Computed values

At the SCAN level, Sc5Ni (C2/m) (external pressure of 8 GPa) shows an electronic density of states near the Fermi level (within about 0.2 eV) of 1.114 states/eV per atom. According to mBEEF, PtNi2In4 (R-3m) (uniaxially strained by -1.5% along [0001]) has an electronic density of states near the Fermi level (within about 0.2 eV) of 0.562 states/eV per atom.